Calculated properties

* orthorhombic Ba2GeSi (Amm2): r²SCAN E_f -0.61 eV/atom
* Li4Yb(BO3)2 (Pnnm): r²SCAN E_f -2.59 eV/atom
* rhombohedral Y8CO4N3 (R-3m): r²SCAN E_f -2.45 eV/atom
* GdLuHg2 (P4/mmm): r²SCAN E_f -0.54 eV/atom
* tetragonal YPa4S5 (I4/m): r²SCAN E_f -1.83 eV/atom
* potassium electro-sodalite (K4Al3Si3O12): r²SCAN E_f -2.88 eV/atom
* BiMnO3 (P21/c): r2SCAN+U E_f -1.68 eV/atom
* monoclinic PtAuZn (P2/m): r²SCAN E_f -0.34 eV/atom